DFT results

## Bi2ScTiO6 (R3)
r²SCAN results
remark: doubtful: it includes the strain energy of another functional's geometry
energy of mixing from BiScO3 and BiTiO3 in the R3c structure: 15.80 meV/atom